DFT results

compound; space group; theory; hole mass (harmonic mean over directions) [m_e]
ordered ZnTe₀.₇₅Se₀.₂₅; No. 38; r2SCAN meta-GGA; 0.325
CsSn₂F₅; No. 139; r2SCAN meta-GGA; 0.993
Cd₂PbS₂Se; No. 1; r2SCAN meta-GGA; 0.441
CsAuTe₂Se; No. 15; r2SCAN+D4+SOC; 0.930